Calculated properties

- K₂SeI₂Br₄ [I4/m, tetragonal]: r2SCAN+rVV10 electron DOS effective mass 1.4 m_0, effective density of states at the conduction band edge at 300 K 4.3e+19 per cm³, splitting between the lowest and second-lowest conduction bands 0.89 eV, effective mass of a hole (m*h) 1.6 m_0, density-of-states mass md* for holes 5.0 m_0, VB effective density of states at 300 K 2.8e+20 per cm³
- BaSiP₂ [C2/c, monoclinic]: r2SCAN+rVV10 electron DOS effective mass 0.44 m_0, effective density of states at the conduction band edge at 300 K 7.3e+18 per cm³, splitting between the lowest and second-lowest conduction bands 0.27 eV, effective mass of a hole (m*h) 2.1 m_0, density-of-states mass md* for holes 6.7 m_0, VB effective density of states at 300 K 4.4e+20 per cm³
- C₂₂H₁₄Cl₂O [Pc, monoclinic]: r2SCAN+rVV10 electron DOS effective mass 5.8 m_0, effective density of states at the conduction band edge at 300 K 3.5e+20 per cm³, splitting between the lowest and second-lowest conduction bands 0.00 eV, effective mass of a hole (m*h) 2.3 m_0, density-of-states mass md* for holes 5.1 m_0, VB effective density of states at 300 K 2.9e+20 per cm³
- marsturite (NaCaMn₃Si₅O₁₄(OH)): r2SCAN+U electron DOS effective mass 0.45 m_0, effective density of states at the conduction band edge at 300 K 7.6e+18 per cm³, ΔE to next CB (same spin) 1.06 eV, density-of-states mass md* for holes 21 m_0, VB effective density of states at 300 K 2.4e+21 per cm³, energy offset ΔE to the next same-spin valence band 0.00 eV
- FeS₂ [C2/m, monoclinic]: r²SCAN electron DOS effective mass 1.6 m_0, effective density of states at the conduction band edge at 300 K 4.9e+19 per cm³, splitting between the lowest and second-lowest conduction bands 0.48 eV, effective mass of a hole (m*h) 1.3 m_0, density-of-states mass md* for holes 1.6 m_0, VB effective density of states at 300 K 5.1e+19 per cm³
- FrCu(SO4)2 [P-1]: r²SCAN electron DOS effective mass 21 m_0, effective density of states at the conduction band edge at 300 K 2.3e+21 per cm³, effective mass of a hole (m*h) 9.6 m_0, density-of-states mass md* for holes 12 m_0, VB effective density of states at 300 K 1.1e+21 per cm³, ΔE(VB1–VB2) 0.01 eV
- CaY₂Se₄ [P2/m, monoclinic]: r2SCAN+rVV10 electron DOS effective mass 0.63 m_0, effective density of states at the conduction band edge at 300 K 1.3e+19 per cm³, splitting between the lowest and second-lowest conduction bands 1.43 eV, effective mass of a hole (m*h) 0.99 m_0, density-of-states mass md* for holes 1.1 m_0, VB effective density of states at 300 K 3.1e+19 per cm³
- ordered Rb₀.₅K₀.₅VO₃ [C2/c, monoclinic]: r²SCAN electron DOS effective mass 4.7 m_0, effective density of states at the conduction band edge at 300 K 2.6e+20 per cm³, splitting between the lowest and second-lowest conduction bands 0.04 eV, effective mass of a hole (m*h) 17 m_0, density-of-states mass md* for holes 13 m_0, VB effective density of states at 300 K 1.2e+21 per cm³